First-principles data

When CoLi3F5 in P2_1 is calculated with HSE06, the net magnetic moment is 0.00 μB/atom.
When Zr4RaS8 in R-3m is calculated with r2SCAN, the net magnetic moment is 0.00 μB/atom.
We ran r2SCAN on CsSb3O4Br2 in Amm2 and found that its density is 5.26 g/cm³ and its cohesive energy is 3.58 eV/atom.
We ran r2SCAN on Tc2Y3Si3 in Cmcm and found that its net magnetic moment is 0.00 μB/atom.
We ran HSE06 on PdCsTe2 in Cmce and found that its theoretical band gap is 1.31 eV.
When Bi2Sb2SI2 in C2/m is calculated with r2SCAN+D4, the net magnetic moment is 0.00 μB/atom.
We ran r2SCAN on Nb3Na4SbO12 in R3c (remark: without LO-TO splitting) and found that its highest zone-center phonon frequency is 920 cm-1.
We ran r2SCAN on Hg2Lu in P6/mmm and found that its volume is 22.8 Å³/atom.
We ran r2SCAN+rVV10 on USb2O6 in C2/m (remark: without LO-TO splitting) and found that its highest zone-center phonon frequency is 803 cm-1.
We ran r2SCAN+rVV10 on ZrCuSi in Pnma and found that its share of sunlight that a flat surface absorbs is 49 %, its plasmonic quality −ε1/ε2 at 633 nm is 0.00, its reflectance at 633 nm is 49 %, its transmittance of daylight through a film 10 nm thick is 24 %, its contrast of the reflectance between polarisations at 633 nm is 6 points and its ratio of the second-greatest to the greatest of the three principal plasma energies is 0.76.
When Ti2RbN3 in P-3m1 is calculated with r2SCAN, the static dielectric constant is 157.2.
When Ti2PTe2 in R-3m is calculated with r2SCAN, for the best-conducting or the mean polarisation (remark: above a zero of ε1 at 0.94 eV that is too damped to count), the energy of the lowest plasmon for the best-conducting or the mean polarisation is 18.30 eV.